Calculated properties

## tetragonal Sc2MgHf (#123)
r2SCAN+rVV10 results
shear modulus: 38 GPa
Young's modulus: 95 GPa

## tetragonal Rh5CdGa4 (#123)
r²SCAN results
shear modulus: 79 GPa
Young's modulus: 209 GPa

## hexagonal Hf3Ru3GeSb2 (#189)
r²SCAN results
shear modulus: 71 GPa
Young's modulus: 188 GPa

## triclinic Mg8Hg3ReS12 (#1)
r²SCAN results
shear modulus: 17 GPa
Young's modulus: 48 GPa